{"compound": "B2 NbRu", "space_group": "Pm-3m", "method": "DFT-PBE", "density of states within about 0.2 eV of the Fermi level [states/eV per atom]": 1.591, "mean Fermi velocity [10⁵ m/s]": 3.086}
{"compound": "magnesium cadmium zinc oxide (MgCd₂Zn₃O₆)", "space_group": "C222", "system": "shear strain of +4.5% between the [100] and [010] directions", "method": "HSE06@PBE", "calculated smallest direct gap [eV]": 1.987}
{"compound": "AlSiGeTaO₈", "space_group": "I-4m2", "system": "(001) biaxial strain, ε = +0.5%", "method": "DFT-r2SCAN", "calculated smallest direct gap [eV]": 4.693}
{"compound": "ordered Ge₀.₅Si₀.₅C", "space_group": "P3m1", "method": "DFT (LDA)", "energy of formation [eV/atom]": 0.08}
{"compound": "lead zirconium platinum sulfide (Pb₃ZrPtS₇)", "space_group": "I4mm", "method": "PW91", "remark": "doubtful: it includes the strain energy of another functional's geometry", "energy of formation [eV/atom]": -0.51}
{"compound": "intermetallic FeTi", "space_group": "Pm-3m", "method": "PET-OMat-S (machine-learned potential)", "remark": "without LO-TO splitting", "top optical phonon [cm-1]": 235}
{"compound": "ordered Sn₀.₃₇₅Ge₀.₃₇₅Si₀.₂₅", "space_group": "P3m1", "method": "DFT-PBE", "remark": "doubtful", "density of states within about 0.2 eV of the Fermi level [states/eV per atom]": 0.056}
{"compound": "zincblende beryllium sulfide", "method": "DFT-PBE", "remark": "without LO-TO splitting", "top optical phonon [cm-1]": 556}